Compound  Case  Theory  Internuclear separation R(Cu–S) [Å]
gaseous CuS⁻  singlet, anion of: copper monosulfide  ωB97X-D3(BJ)  2.051